* reactant complex of the gas-phase ligand exchange CoCp(CO)2 + AlH3 → CoH(CO)2 + AlH2Cp, spin multiplicity 1: r2SCAN-D4//ωB97X-D3(BJ) (remark: not checked against measurements) enthalpy at 298 K relative to the separated reactants -64.3 kJ/mol
* Al7InN8 [Cm, no. 8], Br_N, ordered compound, not a random alloy, Wyckoff site 2a, 4 × Al at d_avg = 1.94 Å, Δμi = 0 for every element i (relative to the pure element): r2SCAN with HSE06 band edges (remark: a lower state may be missing; not converged with the cell's size; not checked against measurements) formation energy with Fermi level in mid gap 3.15 eV, most stable charge with Fermi level in mid gap 2 e
* Si(CH3)2 adsorbed on the Ru (0001) facet: rev-vdW-DF2 shortest bond from adsorbate Si to surface Ru 2.41 Å, longest C-H bond length within the adsorbate 1.13 Å, longest C-Si bond length within the adsorbate 1.93 Å
* the reaction cyclo[C(CF3)CHC(CF3)OSiO]* → SiOC(CF3)(CHC(CF3)(O))* on Rh(211): harmonic transition-state theory on RPBE//rev-vdW-DF2 log10 of the forward rate constant in s⁻¹ (200 °C) 8.9, log10 of the forward rate constant in s⁻¹ (300 °C) 9.6, log10 of the forward rate constant in s⁻¹ (400 °C) 10.1, log10 of the backward rate constant in s⁻¹ (300 °C) 10.5
* an isolated pair of neutral Ga and Pb atoms, lowest electronic state found, head-on collision, by centre-of-mass energy: scalar-relativistic LDA (remark: not checked against measurements; lacks spin-orbit coupling, which matters here) distance of closest approach (at 1 eV) 1.932 Å, distance of closest approach (at 3 eV) 1.831 Å, distance of closest approach (at 10 eV) 1.641 Å, distance of closest approach (at 30 eV) 1.418 Å, distance of closest approach (at 100 eV) 1.158 Å
* decomposition of adsorbed TaH2 to adsorbed TaH and adsorbed H on the nitrogen-terminated (10-11) face of ε-TaN: RPBE//rev-vdW-DF2 (remark: this method puts whole depositions too far uphill) reaction energy (each species adsorbed separately) 0.08 eV
* amorphous In-Ga-Zn oxide (In:Ga:Zn = 4:1:1), O atom (bonded to 4 In; 3.18 Å from the defect) at an O vacancy holding one H (charge +1; as H on metal; the missing O was bonded to 3 In and 1 Zn; nearest metals Zn at 1.9 Å, In at 2.1 Å, In at 2.2 Å, In at 2.4 Å and In at 3.6 Å): HSE06 on r2SCAN geometries (remark: such values missed their lab check; a learned potential made the glass) quadrupole coupling C_Q of ¹⁷O -1.22 MHz
* zinc-blende AlP [F-43m, no. 216], Si_P: r2SCAN with HSE06 band edges + a polaron self-interaction correction (remark: may be too deep; this method missed its lab check) transition level above valence band (0/-1) 0.93 eV, transition level below conduction band (0/-1) 1.35 eV
* α-Al2O3, Nb_Al, 1 × 10^20 defects per cm^3, each with charge -1 and 3 unpaired electrons, no scattering by free carriers, mean over crystal directions: HSE06 (partly with r2SCAN force constants) + T-matrix and Boltzmann transport (remark: the same calculation in r2SCAN missed its lab check on dopants that give free carriers; the defect's scattering is probably a little low; leaves out scattering by the defect's spin or reorientation) reduction of the lattice thermal conductivity at 300 K 27 %, added thermal resistivity at 300 K 9.9 m K/kW
* the reaction Al(MeCp)(CH3)* → Al(MeCp)* + CH3* on Al/Sc-terminated Al3Sc(111): optB88-vdW//rev-vdW-DF2 (remark: this method puts whole depositions too far uphill) reaction energy (each species adsorbed separately) -0.04 eV
* interstitial O in amorphous Ga-Zn-O with an Ga/Zn atomic ratio of 1/2, charge -2, as an oxide ion, with O bonded to Ga at 1.83 Å, Zn at 1.93 Å, Zn at 1.94 Å: r2SCAN meta-GGA (remark: a learned potential made the glass) highest harmonic wavenumber of the defect's atoms, with the host held 654 cm-1, Bader charge of that O -1.32 e
* low-density amorphous structure of InGaZnO4 at 4.75 grams per cubic centimetre, O atom (bonded to 1 In, 1 Ga and 2 Zn; 2.93 Å from the defect) at an O vacancy holding one H (charge +1; as H on metal; the missing O was bonded to 2 In and 1 Zn; nearest metals In at 1.7 Å, In at 2.4 Å, Ga at 3.1 Å, Zn at 3.3 Å and In at 3.6 Å): r2SCAN meta-GGA (remark: not checked against measurements; a learned potential made the glass; without the cell's charged background, about 0.2 eV higher per unit of positive charge; with the core hole its sign may differ) initial-state O 1s binding-energy shift (relative to its element's mean in the defect-free film) 0.59 eV, initial-state O 1s binding-energy shift (relative to the same atom without the defect) -0.10 eV
* NiSi(010) (clean surface, Pnma indexing, b = shortest axis), surface Ni atom (bonded to 4 Si, and to N of the adsorbate; level with the adsorbate-free surface's top heavy atom) beside adsorbed atomic N, areal coverage of 0.89 per square nanometer: r2SCAN on r2SCAN+rVV10 geometries (remark: the thin slab distorts; the surface is metastable, as it has a lower form) Bader charge of Ni (ground state) -0.27 e, Bader charge of Ni (with the core hole, counting its charge) 0.08 e
* COOH* → CO* + OH* on Al-terminated RuAl(100): harmonic transition-state theory on r2SCAN+rVV10//rev-vdW-DF2 (remark: the same calculation in rev-vdW-DF2 missed its lab check on barriers) log10 of the forward rate constant in s⁻¹ (200 °C) 7.1, log10 of the forward rate constant in s⁻¹ (300 °C) 8.1, log10 of the forward rate constant in s⁻¹ (400 °C) 8.7, log10 of the backward rate constant in s⁻¹ (300 °C, per site at unit coverages) 4.0
* gaseous Pt(MeCp)⁻, singlet, rearranged, anion of: (methylcyclopentadienyl)platinum: ωB97X-D3(BJ) shortest Pt-C distance 2.003 Å
* Cu [Fm-3m], free-standing 0.76 nm thick (110) film, 6 atomic layers, with 5.5 F atoms/nm² adsorbed in an ordered layer on the top face, 300 K, current along [001]: r2SCAN meta-GGA (remark: not checked against measurements) ballistic conductance per width 8.29 G₀/nm, ballistic conductance per cross-sectional area 0.846 ×10¹⁵ S/m², ratio to the bulk's ballistic conductance per area 0.765, ratio to the bulk's conductivity (at the same constant relaxation time) 0.555, ratio to the clean film's ballistic conductance (along the same crystal direction) 0.806